First-principles data

1. AlN, cadmium substitutional on aluminum (Cd_Al), q = 0, S = 1/2, approximately C_3v symmetry: HSE06 net spin on all the Al atoms 0.00 electrons, net spin on all the Cd atoms 0.05 electrons, net spin on all the N atoms 0.95 electrons
2. corundum (Al₂O₃), fluorine–carbon defect pair (F_O–C_Al), charge state +3, total spin 1/2, approximate point group C1: HSE06 net spin on all the Al atoms -0.02 electrons, net spin on all the C atoms 0.00 electrons, net spin on all the F atoms 0.00 electrons, net spin on all the O atoms 1.02 electrons